Task: estimate the B1WC result for Mg2CdHgZn4Te8 in Amm2, #38 (remark: doubtful: it includes the strain energy of another functional's geometry).
Answer: ΔH_mix relative to MgCdZn2Te4 (I-42m) and MgHgZn2Te4 (I-42m) 0.071 meV per atom